DFT results

crystal & space group & method & remark & excess enthalpy over a mechanical mixture of Fm-3m CaF2 and Fm-3m MgF2 [meV atom⁻¹] \\
\hline
MgCa3F8 & Pm-3m, no. 221 & PBEsol & doubtful: the cell and its end members may not have kept one structure & 28.39 \\